{"compound": "cubic Cu", "space_group": "Fm-3m", "system": "ruthenium as a solute on the (100) face, non-reconstructed (9 -1 1) slab, steps ∥ [011], 11.4 Å terraces, 7.6 Å of step per Ru atom", "method": "r²SCAN+rVV10 on rescaled PBEsol geometries", "remark": "not checked against measurements; a single point with large forces left, so relaxing it would change the energy; relaxed with another moment than this method's", "terrace-to-step segregation energy (lowest-energy site on each, positive for enrichment at steps) [eV]": 0.33, "change in step line energy upon Ru segregation from the terrace to the step edge [meV/Å]": -44, "log10 enrichment factor of the preferred step site over the preferred terrace site from dilute-limit Boltzmann statistics at 25 °C": 5.6, "log10 enrichment factor of the preferred step site over the preferred terrace site from dilute-limit Boltzmann statistics at 200 °C": 3.5, "log10 enrichment factor of the preferred step site over the preferred terrace site from dilute-limit Boltzmann statistics at 400 °C": 2.5}